We ran DFT-PBEsol on NbVCN [P3m1, trigonal] (under biaxial strain of +1.5% in the (11-20) plane) and found that its electronic DOS in a window of about ±0.2 eV centered on the Fermi energy is 0.515 states/eV per atom and its average band velocity magnitude at EF is 3.463 10⁵ m/s.

When TaMoS3Se [P3m1] (+1% uniaxial strain along [1-100]) is calculated with rev-vdW-DF2, the mean transverse normal strain is -0.204 %.

When SnHfTe2Se2 [C2, monoclinic] (ε_[100] = +0.75%, uniaxial) is calculated with DFT-r2SCAN, the longest Hf–neighbour distance in the first coordination sphere is 2.746 angstrom.

When ZrLaKO4 [P4/nmm, tetragonal] is calculated with DFT-PBEsol (remark: without LO-TO splitting), the highest optical phonon frequency at Γ is 754 1/cm.

When NiPTe3 [C2/m, monoclinic] is calculated with DFT-r2SCAN, the electronic DOS in a window of about ±0.2 eV centered on the Fermi energy is 0.607 states/eV per atom.

We ran DFT-PBE on ordered MnSe0.5Te0.5 [P3m1, trigonal] (remark: not the ground state; doubtful) and found that its electronic DOS in a window of about ±0.2 eV centered on the Fermi energy is 0.245 states/eV per atom and its spin polarisation in the vicinity of the Fermi level is -37.75 %.

When ordered Hf0.75Zr0.25O2 [C2/m, monoclinic] (-3% biaxial strain parallel to (001), zero out-of-plane strain) is calculated with DFT-PBE, the directional harmonic mean hole mass ⟨1/mh*⟩⁻¹ is 2.423 mₑ, the energy relative to the unstrained structure is 37.50 meV/atom and the mean biaxial stress (tension positive) is -16.14 GPa.

When HfZrO4 [Pmmn] (at 8 GPa) is calculated with SevenNet-0 (machine-learned potential), the mean atomic volume is 11.0 Å3/atom.